Mg7Sn3O2 (space group Cmmm), (010) surface by r2SCAN meta-GGA (remark: on (010), N next to Mg and Sn, H to Sn) → r2SCAN dissociative adsorption energy of NH₃ (adjacent fragments) -0.24 eV
In₃Au₃Ba (space group Pmmn), (121) surface plane by r2SCAN meta-GGA (remark: on (121), N next to Ba and In, H to Au and Ba) → r2SCAN dissociative adsorption energy of NH₃ (adjacent fragments) 0.30 eV
MoTi₇N₈ (space group Fm3̄m), (100) surface plane by r2SCAN meta-GGA (remark: on the Ti3MoN4 side of (100), N next to Mo, H to N) → r2SCAN dissociative adsorption energy of NH₃ (adjacent fragments) -0.17 eV
Ga₃Co₂Ca (space group Cmcm), (100) surface plane by r2SCAN meta-GGA (remark: on the CaGa side of (100), N next to Ca, H to Ga) → r2SCAN dissociative adsorption energy of NH₃ (adjacent fragments) -1.46 eV
Ga₆Cu₃Co (space group P3m1), (112̄0) surface plane by r2SCAN meta-GGA (remark: on (11−20), N next to Co and Ga, H to Co and Cu) → r2SCAN dissociative adsorption energy of NH₃ (adjacent fragments) -0.39 eV
InCo₃N (space group Pm3̄m), (100) surface plane by r2SCAN meta-GGA (remark: on the CoIn side of (100), next to Co and In) → r2SCAN dissociative adsorption energy of NH₃ (adjacent fragments) 0.26 eV
In₅Hg₄Se (space group R3̄m), (102̄) surface plane by r2SCAN meta-GGA (remark: on (10−2), nearest to In) → r2SCAN dissociative adsorption energy of NH₃ (adjacent fragments) 1.04 eV
Ga₃BaLi₂ (space group Cmcm), (110) surface plane by r2SCAN meta-GGA (remark: on the Ba side of (110), N next to Ba and Li, H to Ga and Li) → r2SCAN dissociative adsorption energy of NH₃ (adjacent fragments) -1.56 eV
Mo6Fe3NiN2 (space group P21), (110) surface by r2SCAN meta-GGA (remark: on the FeNi side of (110), next to Fe and Mo) → r2SCAN dissociative adsorption energy of NH₃ (adjacent fragments) -1.83 eV
Ba2AlGe2 (space group Ibam), (010) surface by r2SCAN meta-GGA (remark: on (010), N next to Ba, H to Ge) → r2SCAN dissociative adsorption energy of NH₃ (adjacent fragments) -0.56 eV
In₄NiSr (space group Cmcm), (112) surface plane by r2SCAN meta-GGA (remark: on (112), N next to Ni and Sr, H to In and Ni) → r2SCAN dissociative adsorption energy of NH₃ (adjacent fragments) -0.66 eV
Al₆NbTi (space group P4/mmm), (112) surface plane by r2SCAN meta-GGA (remark: on (112), N next to Al and Ti, H to Ti) → r2SCAN dissociative adsorption energy of NH₃ (adjacent fragments) -1.72 eV
Bi₃CaBa (space group Pnna), (110) surface plane by r2SCAN meta-GGA (remark: on (110), N next to Ba and Ca, H to Bi) → r2SCAN dissociative adsorption energy of NH₃ (adjacent fragments) 0.01 eV
ordered Hf₀.₂₅Ti₀.₇₅N (space group Cmmm), (201) surface plane by r2SCAN meta-GGA (remark: on (201), N next to Hf, H to N) → r2SCAN dissociative adsorption energy of NH₃ (adjacent fragments) -0.50 eV
CuDySi (space group P6₃/mmc), (101̄2) surface plane by r2SCAN meta-GGA (remark: on (10−12), N next to Cu and Dy, H to Dy and Si) → r2SCAN dissociative adsorption energy of NH₃ (adjacent fragments) -1.81 eV
Co₂ZrB₂ (space group I4/mmm), (001) surface plane by r2SCAN meta-GGA (remark: on the B side of (001), next to B and Co) → r2SCAN dissociative adsorption energy of NH₃ (adjacent fragments) -1.16 eV
ScCoSi (space group Pnma), (101) surface by r2SCAN meta-GGA (remark: on (101), next to Co and Sc) → r2SCAN dissociative adsorption energy of NH₃ (adjacent fragments) -2.70 eV
FeV₂B₂ (space group P4/mbm), (201) surface plane by r2SCAN meta-GGA (remark: on (201), N next to Fe and V, H to B and V) → r2SCAN dissociative adsorption energy of NH₃ (adjacent fragments) -1.85 eV